Calculated properties

When a (100)-oriented Ir2NbTiY surface in I-4m2 (6.5 Å film) is calculated with MS-PBEl (remark: doubtful: it includes the strain energy of another functional's geometry), the surface energy is 2.03 J/m2.
When the (111) surface of Ra2Sn in Fm-3m (4.9 Å film) is calculated with HSEsol (remark: doubtful: it includes the strain energy of another functional's geometry), the surface energy is 0.31 J/m2.
When a (100)-oriented ClHfS2Tl surface in P21/m (16.0 Å film) is calculated with MACE-MPA-0 (machine-learned potential), the surface energy is 0.13 J/m2.
We ran MS0 on the (100) surface of Ta2RuPt in I4/mmm (6.1 Å film) (remark: doubtful: it includes the strain energy of another functional's geometry) and found that its surface energy is 3.04 J/m2.
We ran DFT-LDA on a (101)-oriented RhSn2 surface in I4/mcm (8.5 Å film) (remark: doubtful: it includes the strain energy of another functional's geometry) and found that its surface energy is 1.15 J/m2.
When a (001)-oriented Au3Ca2Pd2 surface in C2/m (12.8 Å film) is calculated with HISS (remark: doubtful: it includes the strain energy of another functional's geometry), the surface energy is 1.03 J/m2.
We ran r2SCAN meta-GGA on a (110)-oriented CaLa2Zn surface in P4mm (12.9 Å film) and found that its surface energy is 0.69 J/m2.
We ran Stillinger-Weber (force field) on the (100) surface of CdHgS2 in P-4m2 (10.4 Å film) and found that its surface energy is 0.79 J/m2.
We ran MACE-MPA-0 (machine-learned potential) on a (100)-oriented Rh2SrZn2 surface in I4/mmm (4.3 Å film) and found that its surface energy is 0.89 J/m2.
We ran PET-OMat-S (machine-learned potential) on a (001)-oriented SiTaV surface in Pnma (7.8 Å film) and found that its surface energy is 2.74 J/m2.
We ran EAM (force field) on a (110)-oriented Co3Fe3Ni surface in I4mm (5.2 Å film) and found that its surface energy is 1.82 J/m2.
When the (010) surface of AuAsTe in Cm (10.0 Å film) is calculated with mBEEF (remark: doubtful: it includes the strain energy of another functional's geometry), the surface energy is 0.67 J/m2.
When a (11-20)-oriented GeNaP surface in P63mc (10.9 Å film) is calculated with BEEF-vdW (remark: doubtful: it includes the strain energy of another functional's geometry), the surface energy is 0.72 J/m2.
We ran r2SCAN meta-GGA on a (11-20)-oriented Cl4HNa5 surface in R-3m (3.9 Å film) and found that its surface energy is 0.34 J/m2.
We ran HSE06 hybrid DFT on the (110) surface of RhCo2Al3 in P4/mmm (4.1 Å film) (remark: doubtful: it includes the strain energy of another functional's geometry) and found that its surface energy is 1.89 J/m2.
We ran HSE06 hybrid DFT on the (100) surface of Ti6RhCu in I4/mmm (4.3 Å film) (remark: doubtful: it includes the strain energy of another functional's geometry) and found that its surface energy is 1.89 J/m2.